r²SCAN run on NaBa3TaO6 (R-3c), (11-20) surface finished: surface energy = 0.83 J/m2
r²SCAN+rVV10 run on CaMn2Sb2 (P-3m1) finished: shear modulus = 28 GPa, Young's modulus = 70 GPa
r²SCAN run on Sr-W compound SrW31 (No. 225) finished: lowest optical vibration at Γ = 115 cm⁻¹, highest vibration at Γ, without the longitudinal shift = 250 cm⁻¹
r²SCAN, against HSE06's band edges run on K2NiF4-type Ca2GeO4, substitutional Cu impurity at the Ca site (Cu_Ca) finished: defect's donor level, below the conduction-band bottom = 3.96 eV, defect's deepest level, from the nearer band edge = 2.37 eV, height of Cu's acceptor level above the valence-band top = 2.37 eV
r²SCAN run on La6Ge3N2 (I4/mmm) finished: formation energy = -1.15 eV/atom
r²SCAN run on monoclinic Cu2GeS3 (13-1) surface (No. 9) (remark: may be polar) finished: surface energy = 0.46 J/m2
r²SCAN+rVV10 run on HfGe2O6 (No. 15) finished: net magnetic moment = 0.00 μB/atom
r²SCAN run on Sc4Zn3Al (R-3m) finished: bulk modulus = 82 GPa
r²SCAN run on hafnium molybdenum silicide HfMoSi (No. 189) finished: net magnetic moment = 0.19 μB/atom
r²SCAN run on Ba-Sn compound Ba5Sn3 (No. 140), (001) slab finished: work function = 3.16 eV
r²SCAN+rVV10 run on tantalum telluride Ta2Te (No. 164), spin-unpolarized finished: volume = 22.1 Å³/atom
r²SCANh run on Ba12Sr4PtTi15O48 (No. 8) finished: net magnetic moment = 0.00 μB/atom
r²SCAN+rVV10 run on Pd3Sn2Sb (Pnma) finished: net magnetic moment = 0.00 μB/atom
r²SCAN+rVV10 run on Y-Mg-Co compound Y4Mg3Co2 (No. 10) finished: net magnetic moment = 0.00 μB/atom
an optimally tuned hybrid (PBE-based, with a spin-orbit correction) run on monoclinic Sr2ZnWO6 finished: calculated excess of the least direct gap over the band gap, by the optimally tuned hybrid = 0.13 eV
r²SCAN run on ordered Hf0.125Ti0.875N (No. 225) finished: density = 6.64 g/cm³, energy above competing phases = 19 meV/atom, cohesive energy = 6.76 eV/atom, states at Fermi level = 0.43 per eV per atom
r²SCAN run on lanthanum silver telluride La5AgTe4 (No. 71) finished: formation energy = -1.49 eV/atom
the study of doping limits (r²SCAN+rVV10, against HSE06's band edges) run on Ga2Te5 (C2/m) finished: p-type doping limit above the valence-band top = -0.26 eV, n-type doping limit below the conduction-band bottom = -0.10 eV
HSEsol run on Mg8Cd7GeSe8S8 (No. 8) finished: calculated band gap = 1.85 eV
r²SCAN+rVV10 run on barium thulium chloride Ba2TmCl7 (No. 14) finished: elongation of the equilibrium shape = 1.02, flatness of the equilibrium shape = 1.132, share of the equilibrium shape on its main form of face = 42 %, mean surface energy of the equilibrium shape = 0.36 J/m², formation energy of a 5 nm particle = -2.831 eV per atom, sphericity of the equilibrium shape = 0.88
r²SCAN+rVV10 run on Zn4Te3Se (P-43m), interstitial F (remark: may include the filling of a band) finished: binding energy of one added F atom = 1.93 eV
r²SCAN run on Sc3MgC4 (Immm) finished: surface energy of the lowest termination of the easiest face = 1.43 J/m², work function of the lowest termination of the easiest face = 3.41 eV
a learned potential, on slabs that it relaxed and DFT didn't run on orthorhombic Ba2SiO4 (Pnma) finished: mean surface energy of the equilibrium shape, from slabs that a learned potential relaxed and DFT didn't = 0.91 J/m², share of the equilibrium shape on its main form of face, from slabs that a learned potential relaxed and DFT didn't = 24 %, flatness of the equilibrium shape, from slabs that a learned potential relaxed and DFT didn't = 1.12, elongation of the equilibrium shape, from slabs that a learned potential relaxed and DFT didn't = 1.014, sphericity of the equilibrium shape, from slabs that a learned potential relaxed and DFT didn't = 0.95
r²SCAN run on BaCa7F16 (Fm-3m) finished: bulk modulus = 84 GPa